Simulation summary

r²SCAN predicts that orthorhombic ZrO₂ (space group Pbca, antipolar) (clamped to the polar phase's (011) plane at -1% biaxial strain, in its own lowest orientation) (remark: not checked against measurements) has an energy referenced to the polar Pca21 film of -13.1 meV per formula unit.
DFT-LDA gives antipolar orthorhombic (Pbca) HfO₂ doped with 6.25 cat.% Y, charge-compensated by oxygen vacancies on 1.56% of the O sites (clamped to the polar phase's (001) plane at 0% biaxial strain, in its own lowest orientation, one quasi-random Hf30Y2O63 cell) (remark: not checked against measurements) an energy referenced to the polar Pca21 film of -10.3 meV per formula unit.
DFT-LDA predicts that Ba-doped polar orthorhombic Hf₀.₅Zr₀.₅O₂ (Pca2₁) with Ba on 3.12% of cation sites and charge-compensating vacancies on 1.56% of O sites (clamped to the polar phase's (001) plane at -1% biaxial strain, in its own lowest orientation, one quasi-random Zr16Hf15BaO63 cell) (remark: not checked against measurements) has an energy referenced to the polar Pca21 film of 0.0 meV per formula unit.
HSE06 on r²SCAN+rVV10 geometries gives the polar Pca2₁ phase of ZrO₂ with 6.25 cat.% Sn (clamped to the polar phase's (111) plane at 0% biaxial strain, in its own lowest orientation, one quasi-random Zr30Sn2O64 cell) (remark: not checked against measurements) an energy referenced to the polar Pca21 film of 0.0 meV per formula unit.
GGA-PBEsol predicts that Sc-doped polar orthorhombic HfO₂ (Pca2₁) with Sc on 6.25% of cation sites and charge-compensating vacancies on 1.56% of O sites (clamped to the polar phase's (001) plane at -2% biaxial strain, in its own lowest orientation, one quasi-random Hf30Sc2O63 cell) (remark: not checked against measurements) has an energy referenced to the polar Pca21 film of -24.7 meV per formula unit.
DFT-LDA gives tetragonal (P42/nmc) ZrO₂:Gd with Gd at a cation-site fraction of 12.5% and compensating V_O at an O-site fraction of 3.12% (clamped to the polar phase's (001) plane at +2% biaxial strain, in its own lowest orientation, one quasi-random Zr28Gd4O62 cell) (remark: the same calculation in r2SCAN+rVV10 missed its lab check; a more distorted form of the stress-free polar phase is lower; the tetragonal cell is distorted, and is tetragonal only on average) an energy referenced to the polar Pca21 film of -22.8 meV per formula unit.
r²SCAN+rVV10 predicts that antipolar orthorhombic (Pbca) Hf₀.₅Zr₀.₅O₂ doped with 12.5 cat.% Sc, charge-compensated by oxygen vacancies on 3.12% of the O sites (clamped to the polar phase's (001) plane at 0% biaxial strain, in its own lowest orientation, one quasi-random Hf14Zr14Sc4O62 cell) (remark: not checked against measurements) has an energy referenced to the polar Pca21 film of -7.0 meV per formula unit.
r²SCAN predicts that antipolar orthorhombic (Pbca) Hf₀.₅Zr₀.₅O₂ doped with 12.5 cat.% Gd, charge-compensated by oxygen vacancies on 3.12% of the O sites (clamped to the polar phase's (001) plane at 0% biaxial strain, in its own lowest orientation, one quasi-random Hf14Zr14Gd4O62 cell) (remark: not checked against measurements) has an energy referenced to the polar Pca21 film of 1.0 meV per formula unit.